Boltzmann equation in r2SCAN+rVV10, with Mo's mass set to 140 run on rhombohedral MoS₂, temperature: 300, mass of: Mo, mass: 140.0 finished: wave-like tunneling fraction of the lattice thermal conductivity at 300 K from the Boltzmann transport equation in r2SCAN with the mass of one element altered = 0.03 %, four-phonon contribution to the total scattering rate of heat-carrying phonons at 300 K with one element's mass modified (BTE, r2SCAN) = 2.2 %, κ-weighted median phonon MFP at 300 K with mass substitution on one element (Boltzmann transport, r2SCAN meta-GGA) = 177.1 nm, a-axis lattice thermal conductivity κ_lat at 300 K with mass substitution on one element (r2SCAN, phonon BTE) = 103.85 W/m·K, b-axis lattice thermal conductivity at 300 K (BTE, r2SCAN) with the atomic mass of one element changed = 103.85 W/m·K, lattice thermal conductivity along the c axis at 300 K (BTE, r2SCAN, one element's mass modified) = 2.80 W/m·K
Boltzmann equation in r2SCAN, with Be's mass set to 65.4 run on BeS₄Zn₃ (space group P4̄3m), temperature: 300, mass of: Be, mass: 65.4 finished: wave-like tunneling fraction of the lattice thermal conductivity at 300 K from the Boltzmann transport equation in r2SCAN with the mass of one element altered = 0.99 %, four-phonon contribution to the total scattering rate of heat-carrying phonons at 300 K with one element's mass modified (BTE, r2SCAN) = 11.0 %, κ-weighted median phonon MFP at 300 K with mass substitution on one element (Boltzmann transport, r2SCAN meta-GGA) = 239.9 nm, a-axis lattice thermal conductivity κ_lat at 300 K with mass substitution on one element (r2SCAN, phonon BTE) = 25.11 W/m·K, b-axis lattice thermal conductivity at 300 K (BTE, r2SCAN) with the atomic mass of one element changed = 25.11 W/m·K, lattice thermal conductivity along the c axis at 300 K (BTE, r2SCAN, one element's mass modified) = 25.11 W/m·K